crystal & system & theory & remark & d$_{min}$(Ni–Si) [Å] & length of the longest nickel–silicon bond [Å] & interatomic distance of the Ni-Cl bond (substrate to adsorbate) [Å] \\
\hline
clean (010)-oriented NiSi surface (Pnma convention, b shorter than a and c) & surface Ni atom (bonded to 4 Si, and to Cl of the adsorbate; 0.2 Å above the adsorbate-free surface's top heavy atom) beside reacted AlMe2Cl (split into CH3AlCl (on Ni and Si) and CH3 (on Si)), coverage 0.89 per nm² & r²SCAN+rVV10 & the thin slab distorts; the surface is metastable, as it has a lower form; other products may be lower & 2.25 & 2.37 & 2.43 \\